Computed values

## reaction Co(tmeda)Cl2* → CoCl2* + tmeda* on Si-terminated CoSi2(111), tmeda: tetramethylethylenediamine
rev-vdW-DF2 results
remark: this method puts whole depositions too far uphill
reaction energy (each species adsorbed separately): -1.14 eV